DFT results

formula; symmetry; functional; energy of the cheapest swap of two unlike atoms [eV]
In2GeSe; I-42d, No. 122; r2SCAN; 1.46